Computed values

| Compound | Symmetry | System | Functional | Calculated band gap [eV] |
|---|---|---|---|---|
| Al2Tl2OSe3 | P3m1 | - | DFT (PBEsol) | 0.00 |
| Al2CO | R-3m | +2% biaxial strain in the (11-20) plane | HSE06 hybrid DFT | 1.47 |
| Co1 N1 | F-43m, No. 216 | external pressure of 6 GPa | vdW-DF | 0.00 |
| Hf3 Mn1 P4 | P3m1, No. 156 | - | HSE06 hybrid DFT | 0.00 |
| Ni4Ga3Ge | P4/mmm | - | r2SCAN meta-GGA | 0.00 |
| Al1 Se1 Te1 | P1, No. 1 | - | HSE06 hybrid DFT | 0.72 |
| Au2 Ca1 Ga2 Sc1 | P-3m1, No. 164 | external pressure of 2 GPa | DFT (PBEsol) | 0.00 |
| Ge1 K2 Mg1 S4 | I-42m, No. 121 | - | r2SCAN meta-GGA | 3.36 |
| Br6 Mg1 Sn1 | R-3, No. 148 | +1.5% equibiaxial strain in (0001) | GW (G0W0 from HSE06) | 3.17 |
| Cl6 Pb1 Rb1 Sb1 | P312, No. 149 | external pressure of 0.5 GPa | HSE06 hybrid DFT | 3.82 |
| Ni4 Si1 Y1 | Cmmm, No. 65 | - | HSE06 hybrid DFT | 0.00 |
| Ag1 La1 Li2 P2 | P-3m1, No. 164 | uniaxial strain ε = -3% along [0001] | evGW0@r²SCAN | 0.72 |